{"formula": "BaCaSn(101)", "sg": "Pnma, #62", "xc": "r2SCAN", "ionization energy [eV]": 2.6}
{"formula": "Hf11Ti35VSi", "sg": "Pm, #6", "xc": "PBEsol", "density [g/cm³]": 7.28, "energy above competing phases [meV/atom]": 61, "states at Fermi level [per eV per atom]": 1.03}
{"formula": "Ca2Bi2O7", "sg": "P3121, #152", "xc": "r2SCAN", "formation energy [eV/atom]": -1.9}
{"formula": "YUO4", "sg": "Fddd, #70", "xc": "r2SCAN", "density [g/cm³]": 8.40, "cohesive energy [eV/atom]": 7.28}
{"formula": "Ni2Pt3", "sg": "P-1, #2", "xc": "r2SCAN", "remark": "72% if the elements aren't told apart", "share of the equilibrium shape on its main form of face [%]": 20}
{"formula": "GeSi8", "sg": "F-43m, #216", "xc": "the study of doping limits (r²SCAN, against HSE06's band edges)", "p-type doping limit above the valence-band top [eV]": -1.36, "n-type doping limit below the conduction-band bottom [eV]": -0.99}
{"formula": "Sc2Ru", "sg": "I4/mmm, #139", "xc": "r2SCAN", "net magnetic moment [μB/atom]": 0.0}
{"formula": "tetragonal zircon BiVO4", "sg": "I41/amd", "xc": "r2SCAN", "shear modulus [GPa]": 38, "Young's modulus [GPa]": 103}